DFT results

PET-OMat-S (machine-learned potential) run on layered α-lithium metaaluminate, uniaxial ε_[0001] = +1%, ε⊥ = 0 (remark: doubtful: a control may not isolate what it is meant to, or may not be quite as described; without LO-TO splitting) finished: top zone-centre optical mode = 698 cm-1